First-principles data

Crystal, Symmetry, Functional, Result
YbCu4Al8, I4/mmm, DFT-r2SCAN, 5d-projected electron count per Yb site in the occupied bands 2.5; centre of gravity of the occupied Yb 5d states with respect to the Fermi energy -3.49 eV; 4f-projected electron count per Yb site in the occupied bands 13.7; centre of gravity of the occupied Yb 4f states with respect to the Fermi energy -0.52 eV; 3d-projected electron count per Cu site in the occupied bands 9.7; centre of gravity of the occupied Cu 3d states with respect to the Fermi energy -4.32 eV
La4CoIn12, Im-3m, DFT-r2SCAN, 5d-projected electron count per La site in the occupied bands 2.5; centre of gravity of the occupied La 5d states with respect to the Fermi energy -2.12 eV; 4f-projected electron count per La site in the occupied bands 0.1; centre of gravity of the occupied La 4f states with respect to the Fermi energy -1.21 eV; 3d-projected electron count per Co site in the occupied bands 8.0; centre of gravity of the occupied Co 3d states with respect to the Fermi energy -1.50 eV
AuInGa4, C2/m, DFT-r2SCAN, 5d-projected electron count per Au site in the occupied bands 9.5; centre of gravity of the occupied Au 5d states with respect to the Fermi energy -5.45 eV; 5s-projected electron count per In site in the occupied bands 1.3; centre of gravity of the occupied In 5s states with respect to the Fermi energy -4.62 eV; 5p-projected electron count per In site in the occupied bands 1.6; centre of gravity of the occupied In 5p states with respect to the Fermi energy -4.25 eV
Ta3Pd2Pt2, Cmmm, DFT-r2SCAN, 5d-projected electron count per Ta site in the occupied bands 3.9; centre of gravity of the occupied Ta 5d states with respect to the Fermi energy -2.60 eV; 4d-projected electron count per Pd site in the occupied bands 9.2; centre of gravity of the occupied Pd 4d states with respect to the Fermi energy -3.61 eV; 5d-projected electron count per Pt site in the occupied bands 8.8; centre of gravity of the occupied Pt 5d states with respect to the Fermi energy -4.20 eV